DFT results

DFT-PBEsol gives BeGeNa<sub>2</sub>SSe<sub>3</sub> (P1) (+0.75% (001) biaxial strain) (remark: without LO-TO splitting) a highest Γ-point phonon frequency of 543 cm⁻¹. DFT-r2SCAN predicts that magnesium peroxide (MgO<sub>2</sub>) (Immm) (remark: without LO-TO splitting) has a highest Γ-point phonon frequency of 951 cm⁻¹. DFT-HSE06 gives Br<sub>2</sub>Cl<sub>2</sub>Li<sub>2</sub>Zn (Cmmm) (remark: without LO-TO splitting) a highest Γ-point phonon frequency of 322 cm⁻¹. DFT (LDA) gives beta-tin (I4<sub>1</sub>/amd) (uniaxial [001] strain of +1%, laterally clamped) (remark: without LO-TO splitting) a highest Γ-point phonon frequency of 129 cm⁻¹. Experiment gives Sn (β-Sn, I41/amd) a highest zone-centre phonon of 126.6 cm⁻¹ (Γ5 mode, zero-pressure value of fit to pressure data, Raman spectroscopy). DFT-HSE06 predicts that BCo<sub>3</sub>Hf (Pm-3m) (remark: without LO-TO splitting) has a highest Γ-point phonon frequency of 679 cm⁻¹. MACE-MPA-0 (machine-learned potential) predicts that AgBrCs<sub>2</sub> (R3m) (remark: without LO-TO splitting) has a highest Γ-point phonon frequency of 64 cm⁻¹. DFT-r2SCAN predicts that Cu<sub>8</sub>NbTaTi<sub>2</sub> (C2/m) (-1% (010) biaxial strain) (remark: without LO-TO splitting) has a highest Γ-point phonon frequency of 307 cm⁻¹. DFT-r2SCAN predicts that SrErIr₄ (F-43m, no. 216) (remark: without LO-TO splitting) has a highest Γ-point phonon frequency of 206 cm⁻¹. PET-MAD-S 1.6 (machine-learned potential) gives CoNbRhZn (I-4m2) (at 20 gigapascals) (remark: without LO-TO splitting) a highest Γ-point phonon frequency of 266 cm⁻¹. DFT-PBEsol predicts that ordered Cd<sub>0.25</sub>Hg<sub>0.75</sub>Te (I-42m) (at 1 gigapascals) (remark: without LO-TO splitting) has a highest Γ-point phonon frequency of 156 cm⁻¹. DFT-PBEsol predicts that ordered Mg<sub>0.75</sub>Cd<sub>0.25</sub>O (Cmmm) (remark: without LO-TO splitting) has a highest Γ-point phonon frequency of 565 cm⁻¹. DFT-r2SCAN gives palmierite-type Ba<sub>3</sub>Nb<sub>2</sub>O<sub>8</sub> (-2.4% biaxial strain in (0001), no Poisson relaxation) (remark: without LO-TO splitting) a highest Γ-point phonon frequency of 874 cm⁻¹. DFT-PBEsol gives BiCoSe (Pmn2<sub>1</sub>) (remark: without LO-TO splitting) a highest Γ-point phonon frequency of 257 cm⁻¹. optPBE-vdW gives ZrTa2C (Cmmm) (+2% biaxial strain in the (001) plane, other dimensions held) (remark: without LO-TO splitting) a highest Γ-point phonon frequency of 701 cm⁻¹. MACE-MPA-0 (machine-learned potential) predicts that O<sub>3</sub>RuTi (R-3) (remark: doubtful: it relaxed to a cell whose proportions differ from the given one's by over 8%; without LO-TO splitting) has a highest Γ-point phonon frequency of 548 cm⁻¹. DFT (LDA) predicts that La<sub>3</sub>OSn (Pm-3m) (remark: without LO-TO splitting) has a highest Γ-point phonon frequency of 378 cm⁻¹.